DFT results

Calculations on D022 NbPd3 with r2SCAN + spin-orbit coupling (remark: not checked against measurements) yield an electron-phonon coupling parameter of 0.253, a transport electron-phonon coupling constant λtr along a of 0.248, a c-axis transport electron–phonon coupling constant of 0.237 and a logarithmically averaged phonon energy ħω_log of 16.8 meV.

Calculations on Y–Ga co-doped polar o-phase ZrO2 (Pca2_1) with Y on 6.25% and Ga on 6.25% of cation sites, compensated by vacancies on 3.12% of O sites (zero external stress, random alloy modelled by one Zr28Y2Ga2O62 SQS) with r2SCAN+rVV10 (remark: linear only in small fields) yield a direction-averaged clamped-strain static permittivity of 36.0, a static relative permittivity εr along the long axis a at constant strain of 20.8, a strain-clamped static dielectric constant εbb of 27.4 and an ε33^S (static, polar axis c) of 59.9.

Calculations on GaMe3 adsorbed on hydroxylated bixbyite In2O3(111), with 3.4 bridging OH per nm² (coverage 0.56 per nm², intact) with HSE06-D3//r2SCAN+rVV10 (remark: not checked against measurements; at best metastable, as a reacted form is lower in r2SCAN+rVV10) yield an adsorbate binding energy Eb (more negative = stronger binding) of -1.56 eV.

Calculations on a Zn atom (bonded to 5 O at 1.94 to 2.39 Å) in amorphous InGaZnO_x (In/Ga/Zn molar ratio 3/1/2) (defect-free quenched configuration #1) with r2SCAN with semicore states (remark: such values missed their lab check; a learned potential made the glass) yield an electric quadrupole interaction constant C_Q(⁶⁷Zn) of -15.2 MHz.